Computed values

[Stillinger-Weber (force field)] zinc-blende ZnTe, biaxially strained by +0.5% in the (001) plane: strain-induced change in total energy = 0.305 meV atom⁻¹, average of the two in-plane principal stresses (tension taken as positive) = 0.346 GPa
[DFT (LDA)] ordered Sc₀.₅In₀.₅N (P4/mmm, tetragonal), [001], [110] shear strain component = +1.8%: strain-induced change in total energy = 1.574 meV atom⁻¹, shear stress τ = 2.396 GPa
[PET-OMat-S (machine-learned potential)] AlSb (aluminum antimonide) (F4̄3m, cubic), uniaxially strained by +1.5% along [111]: strain-induced change in total energy = 1.826 meV atom⁻¹, uniaxial normal stress (compression negative) = 1.293 GPa
[rigid-ion Morse (force field)] B1 quicklime, uniaxially strained by -1.5% along [001]: strain-induced change in total energy = 2.632 meV atom⁻¹, uniaxial normal stress (compression negative) = -4.268 GPa
[SevenNet-l3i5 (machine-learned potential)] ordered In₀.₅Ga₀.₅N (R3̄m, rhombohedral), uniaxially strained by +3% along [0001]: strain-induced change in total energy = 9.239 meV atom⁻¹, uniaxial normal stress (compression negative) = 8.703 GPa
[DFT (PBEsol)] c-boron arsenide, -2.25% strain along the [110] axis, no transverse cell relaxation: strain-induced change in total energy = 7.375 meV atom⁻¹, uniaxial normal stress (compression negative) = -7.806 GPa
[PET-OMAD-S (machine-learned potential)] Bi₂O₂Se (bismuth oxyselenide) (I4/mmm, tetragonal), biaxially strained by +2.25% in the (001) plane: strain-induced change in total energy = 13.90 meV atom⁻¹, average of the two in-plane principal stresses (tension taken as positive) = 4.786 GPa
[DFT (PBEsol)] NaCl-type barium sulfide, (111) in-plane biaxial strain of +1.5%, no out-of-plane cell relaxation: strain-induced change in total energy = 3.931 meV atom⁻¹, average of the two in-plane principal stresses (tension taken as positive) = 1.483 GPa
[Stillinger-Weber (force field)] zinc-blende ZnSe (F-43m), -0.75% biaxial strain in the (001) plane: strain-induced change in total energy = 0.726 meV atom⁻¹, average of the two in-plane principal stresses (tension taken as positive) = -0.681 GPa
[DFT (PBEsol)] Mg₃NF₃ (Pm3̄m, cubic), biaxially strained by +1.2% in the (111) plane: strain-induced change in total energy = 2.087 meV atom⁻¹, average of the two in-plane principal stresses (tension taken as positive) = 3.022 GPa
[DFT (PBE)] NaInSe₂ (sodium indium selenide) (R3̄m, rhombohedral), biaxially strained by +1.2% in the (0001) plane: strain-induced change in total energy = 2.083 meV atom⁻¹, average of the two in-plane principal stresses (tension taken as positive) = 1.083 GPa
[revPBE] fcc silver, biaxially strained by -0.75% in the (001) plane (remark: doubtful: the k-mesh, or the interpolation on it, may be too coarse): strain-induced change in total energy = 0.321 meV atom⁻¹, average of the two in-plane principal stresses (tension taken as positive) = -0.467 GPa